At the GGA-PBEsol level, Cr2VWMn4 (R-3m, #166) ((0001)-plane biaxial strain: +1.5%) shows a N(E) within ~0.2 eV of E_F of 1.361 states/eV per atom, an energy relative to the unstrained structure of 6.328 meV per atom and an average in-plane stress (tensile positive) of 5.937 GPa.

According to GGA-PBE, AsTaTe4 (Cmmm) (at 1 GPa) has a N(E) within ~0.2 eV of E_F of 0.391 states/eV per atom.